First-principles data

| Formula | System | Functional | Remark | Result |
|---|---|---|---|---|
| the aqueous cleavage of the Si-N bond of SiF3-NHSiH3 (a cluster model of silicon nitride) by water | 1 further explicit water, in pure water, associative path | ωB97M-V/C-PCM//B3LYP-D4 | this method missed its lab check; ωB97M-V's Si-N barriers are far below those from measured etch rates | ΔG‡(25 °C, largest rise from reactants or any earlier minimum) 67.4 kJ mol⁻¹; log10 of the per-bond transition state theory rate in s⁻¹ at 25 °C in pure H2O 1.0 |
| cleavage of the Si–Ge bond by aqueous OH⁻ in the Si(OH)3-Ge(GeH3)3 cluster model of SiGe | 3 further explicit waters, etchant at 1 mol/L, associative path | PBE0-D3(BJ)/SMD//B3LYP-D4 | this method missed its lab check; ωB97M-V's barriers for Ge and SiGe are far above those from measured etch rates | ΔG‡(25 °C, largest rise from reactants or any earlier minimum) 60.3 kJ mol⁻¹; log10 of the reaction rate per bond in 1/s from the Eyring equation at 25 °C with 1 M etchant 2.2 |
| the aqueous cleavage of the Ge-H bond of GeH3-H by NH2O⁻ | 3 further explicit waters, etchant at 1 mol/L, an alternative to the lowest path found, direct path with no adduct | PBE0-D3(BJ)/SMD//B3LYP-D4 | this method missed its lab check; ωB97M-V's barriers for Ge and SiGe are far above those from measured etch rates | ΔG‡(25 °C, largest rise from reactants or any earlier minimum) 128.1 kJ mol⁻¹ |
| SiH2(NH2)-H cluster modelling H-rich nitride or polysilazane, with its Si-H bond oxidized by H2O2 in aqueous solution | 3 further explicit waters, etchant at 1 mol/L, multistep oxidation | DLPNO-CCSD(T)/CBS//B3LYP-D4 plus ωB97M-V/SMD solvation | this method missed its lab check; probably overstates the barrier, as another protonated group would leave first | ΔG‡(25 °C, largest rise from reactants or any earlier minimum) 82.3 kJ mol⁻¹; log10 of the reaction rate per bond in 1/s from the Eyring equation at 25 °C with 1 M etchant -1.6 |
| aqueous cleavage of the Si-O bond of Si-OH at a corner of the cube Si8O12, whose other corners bear H (a cluster model of SiO2) by H3PO4 | 3 further explicit waters, etchant at 1 mol/L, an alternative to the lowest path found, associative path | LC-ωPBE-D3(BJ)/SMD//B3LYP-D4 | this method missed its lab check | ΔG‡(25 °C, largest rise from reactants or any earlier minimum) 73.0 kJ mol⁻¹ |
| the aqueous oxidation of the Si-Si bond of SiF3-SiH2CH3 (a cluster model of carbon-doped silicon) by HO2⁻ | 3 further explicit waters, etchant at 1 mol/L, an alternative to the lowest path found, multistep oxidation | ωB97M-V/SMD//B3LYP-D4 | this method missed its lab check; rough, as a constrained structure stands in for a saddle | ΔG‡(25 °C, largest rise from reactants or any earlier minimum) 73.4 kJ mol⁻¹ |
| germanium–germanium bond cleavage of GeH(GeH3)2–GeH3 by HF with H3O⁺ in water, modelling germanium | 3 further explicit waters, etchant at 1 mol/L, its parts already together, dissociative path | r2SCAN-D4/SMD//B3LYP-D4 | this method missed its lab check; ωB97M-V's barriers for Ge and SiGe are far above those from measured etch rates | ΔG‡(25 °C, largest rise from reactants or any earlier minimum) 165.1 kJ mol⁻¹; log10 of the Eyring rate constant per bond (s⁻¹) at 25 °C and 1 M preassociated etchant -16.1 |
| Nb-N bond breaking by aqueous H3PO4 etchant on surface-oxidized Nb nitride (surface cluster model NbO(OH)2-NHNbO(OH)2) | 3 further explicit waters, etchant at 1 mol/L, a path on which the metal first binds the new group | PBE0-D3(BJ)/SMD//B3LYP-D4 | this method missed its lab check; the metal has fewer neighbors than in many solids, so may react far more easily than its film; the metal may hold too few waters; ωB97M-V's barriers on metals are below measured ones; forms with a further bridge, which can be much lower, were left out | ΔG‡(25 °C, largest rise from reactants or any earlier minimum) 37.4 kJ mol⁻¹; log10 of the reaction rate per bond in 1/s from the Eyring equation at 25 °C with 1 M etchant 6.2 |
| Si-O bond cleavage in Si(CH2SiH3)(OH)2-OSiH3 by HF2⁻ in water (cluster model of a low-k film or silane monolayer) | 3 further explicit waters, etchant at 1 mol/L, associative path | r2SCAN-D4/SMD//B3LYP-D4 | this method missed its lab check | ΔG‡(25 °C, largest rise from reactants or any earlier minimum) 51.8 kJ mol⁻¹; log10 of the reaction rate per bond in 1/s from the Eyring equation at 25 °C with 1 M etchant 3.7 |
| aqueous cleavage of the Si-O bond of Si(C(CH3)3)(CH3)2-OSiH3 (a cluster model of a silylated oxide or low-k film) by OH⁻ | 3 further explicit waters, etchant at 1 mol/L, associative path | LC-ωPBE-D3(BJ)/SMD//B3LYP-D4 | this method missed its lab check | ΔG‡(25 °C, largest rise from reactants or any earlier minimum) 100.5 kJ mol⁻¹; log10 of the reaction rate per bond in 1/s from the Eyring equation at 25 °C with 1 M etchant -4.8 |
| Si-H oxidation of SiH(OH)2-H by H2O2(aq) | 3 further explicit waters, etchant at 1 mol/L, an alternative to the lowest path found, multistep oxidation | LC-ωPBE-D3(BJ)/SMD//B3LYP-D4 | this method missed its lab check | ΔG‡(25 °C, largest rise from reactants or any earlier minimum) 151.0 kJ mol⁻¹ |
| aqueous Si-N acid hydrolysis of Si(NH2)3-NH2 (SiN cluster model) with H3O⁺ | 4 further explicit waters, etchant at 1 mol/L, an alternative to the lowest path found, associative path | ωB97M-V/SMD//B3LYP-D4 | this method missed its lab check; a structure keeps a stray imaginary mode; ωB97M-V's Si-N barriers are far below those from measured etch rates | ΔG‡(25 °C, largest rise from reactants or any earlier minimum) 37.9 kJ mol⁻¹ |